{"formula": "rhombohedral CoPt2Ni4 (11-20)", "sg": "R3m", "case": "slab thickness = 3.9 Å", "xc": "r2SCAN+rVV10", "remark": "doubtful: it includes the strain energy of another functional's geometry", "surface energy [J/m2]": 2.47}